Computed values

At the r²SCAN level, Ag7 Au1 [Fm-3m] shows a D(E) averaged from about 0.4 eV below to about 0.4 eV above E<sub>F</sub> of 0.258 states/eV per atom.

According to r2SCAN+D3(BJ), Sc5S2 [C2/c] has a D(E) averaged from about 0.4 eV below to about 0.4 eV above E<sub>F</sub> of 0.907 states/eV per atom.

At the r²SCAN level, a neutral Sb vacancy defect in P1 Sb3 Te4 Y8 [R-3m] (32-atom supercell) shows a D(E) averaged from about 0.4 eV below to about 0.4 eV above E<sub>F</sub> of 0.438 states/eV per atom.

At the HSE06 level, a neutral Y vacancy defect in Bi1 Ge1 Y1 [Cmcm] (30-atom supercell) shows a D(E) averaged from about 0.4 eV below to about 0.4 eV above E<sub>F</sub> of 0.312 states/eV per atom.

According to r2SCAN+D3(BJ)-ATM+SOC, an Y-for-La substitution (3-fold site) in B2 C1 La1 [R-3m] (1/6 substitution) has a D(E) averaged from about 0.4 eV below to about 0.4 eV above E<sub>F</sub> of 0.261 states/eV per atom.

At the HSE06 level, C2 Ga2 Mn1 Mo3 [P3m1] shows a D(E) averaged from about 0.4 eV below to about 0.4 eV above E<sub>F</sub> of 0.392 states/eV per atom, a spin polarization around the Fermi energy of 8.95 % and a largest local magnetic moment (spin contribution) of 3.241 μB.

At the GGA-PBEsol level, an Al-for-In substitution in α′-Ag<sub>3</sub>In [Pm-3m] (1/8 substitution) (remark: doubtful) shows a D(E) averaged from about 0.4 eV below to about 0.4 eV above E<sub>F</sub> of 0.312 states/eV per atom.

According to r²SCAN, Lu substituting for Y in Y2GaTe [R-3m] (1 in 14) has a D(E) averaged from about 0.4 eV below to about 0.4 eV above E<sub>F</sub> of 0.431 states/eV per atom.

At the optB86b-vdW level, Ba1 O6 Ta4 [P4/mmm] shows a D(E) averaged from about 0.4 eV below to about 0.4 eV above E<sub>F</sub> of 0.208 states/eV per atom.

At the mBEEF level, a Cd-for-In substitution in In1 La4 Rh1 [C2/c] (1/4 substitution) shows a D(E) averaged from about 0.4 eV below to about 0.4 eV above E<sub>F</sub> of 0.986 states/eV per atom.

According to N12, Sc3Mn2IrSn2Ge [Pm] has a D(E) averaged from about 0.4 eV below to about 0.4 eV above E<sub>F</sub> of 0.816 states/eV per atom, a spin polarization around the Fermi energy of -34.44 %, a largest local magnetic moment (spin contribution) of 2.546 μB and a Sc<sub>3</sub>Mn<sub>2</sub>IrGe<sub>3</sub>–Sc<sub>3</sub>Mn<sub>2</sub>IrSn<sub>3</sub> mixing energy (Amm2 endmembers as reference) of 21.95 meV/atom.

At the r2SCAN+D3(BJ) level, Hf2Zr2Se3STe4 [Cm] shows a D(E) averaged from about 0.4 eV below to about 0.4 eV above E<sub>F</sub> of 0.239 states/eV per atom and a HfZrSe<sub>2</sub>Te<sub>2</sub>–HfZrS<sub>2</sub>Te<sub>2</sub> mixing energy (P-3m1 endmembers as reference) of -0.159 meV/atom.

At the GGA-PBEsol level, a Cu-for-Fe substitution in Al2 Fe1 [P4/mmm] (1/8 substitution) shows a D(E) averaged from about 0.4 eV below to about 0.4 eV above E<sub>F</sub> of 0.543 states/eV per atom, a spin polarization around the Fermi energy of -16.85 %, a net spin magnetisation per cell of 3.162 μB and a largest local magnetic moment (spin contribution) of 1.099 μB.

At the r2SCAN+SOC level, neutral Cu on the Ga site in Au1 Cu5 Ga2 [I4/mmm] (32-atom supercell) shows a D(E) averaged from about 0.4 eV below to about 0.4 eV above E<sub>F</sub> of 0.293 states/eV per atom.

According to optB88-vdW, TiW [Pmmn] has a D(E) averaged from about 0.4 eV below to about 0.4 eV above E<sub>F</sub> of 1.234 states/eV per atom.

At the r2SCAN+D3(BJ) level, Ge substituting for C in Ti2GaC MAX phase [P63/mmc] (1 in 8) shows a D(E) averaged from about 0.4 eV below to about 0.4 eV above E<sub>F</sub> of 0.392 states/eV per atom.